Calculated properties

Formula & Space group & Theory & Result \\
\hline
YbNi$_{2}$Ge & P6$_{3}$/mmc & r²SCAN & volume 16.4 Å³ per atom \\
Ni$_{2}$SiO$_{4}$ spinel & - & r2SCAN+U & Curie Weiss temperature 11 K \\